DFT results

InSnSbSe (R3m), holes / HSE06 + SOC / Seebeck coefficient at 900 K (doping 1e+18 per cm³) 21 μV/K / Seebeck coefficient at 900 K (doping 1e+19 per cm³) 26 μV/K / Seebeck coefficient at 900 K (doping 1e+20 per cm³) 65 μV/K / Seebeck coefficient at 900 K (doping 1e+21 per cm³) 64 μV/K
SrAlIO6 (P-31c, #163), at 600 kelvin / r2SCAN / median free path (heat carriers) 14 nm / median speed (heat carriers) 3.1 km/s / median lifetime (heat carriers) 4.7 ps
GdCuO3 (R-3c, #167) / r2SCAN (remark: without LO-TO splitting) / top optical phonon 612 cm-1
CuSnIrS4 (Imma, #74), at 300 kelvin / r2SCAN / lattice thermal conductivity 7.2 W/(m K) / isotopically pure lattice thermal conductivity 7.3 W/(m K) / lattice thermal conductivity in 100 nm grains 3.8 W/(m K) / lattice thermal diffusivity 3.7 mm²/s / isochoric heat capacity 1.96 MJ/(m³ K) / heat capacity weighted anharmonic linewidth percent of frequency 1.2
CsCl-type LuCd (Pm-3m, #221) / r2SCAN / plasma energy 5.1 eV / root mean square Fermi speed 0.64 ×10⁶ m/s / coupling weighted logarithmic mean phonon energy 10 meV / coupling weighted root mean square phonon energy 12 meV / lambda times mean square phonon energy 38 meV² / phonon energy below which half of lambda lies 12 meV
Ca2ZnO3 (Cmc21, #36), at 300 kelvin / r2SCAN / median speed (heat carriers along the worst direction) 2.3 km/s / median lifetime (heat carriers along the worst direction) 8.9 ps
SrPdF6 (R-3, #148), hole carriers / r2SCAN + SOC (remark: The holes are so heavy that they may hop rather than move in bands, which the calculation assumes) / Seebeck coefficient at 300 K (doping 1e+18 per cm³) 816 μV/K / Seebeck coefficient at 300 K (doping 1e+19 per cm³) 618 μV/K / Seebeck coefficient at 300 K (doping 1e+20 per cm³) 420 μV/K / Seebeck coefficient at 300 K (doping 1e+21 per cm³) 222 μV/K
Co3Sb4O6F6 (R3) / r2SCAN+U / highest mode slope 3.2 cm-1/GPa / highest mode Gruneisen parameter 0.32 / least Gruneisen parameter of modes from 50 cm-1 0.1 / bulk modulus 71 GPa